- TiPd2Cu (I4/mmm): r²SCAN calculated band gap 0.00 eV
- Cu2CdSiTe2S2 (C2): an optimally tuned hybrid with spin-orbit coupling calculated band gap 1.73 eV